First-principles data

Al8 Mn4 Ti1 [I4/mmm] by MACE-MPA-0 (machine-learned potential) => elastic modulus C44 62.81 GPa